First-principles data

crystal, theory, bulk modulus [GPa], observed
galena (lead sulfide), GGA-PBEsol, 60, bulk modulus 59.3 GPa (galena)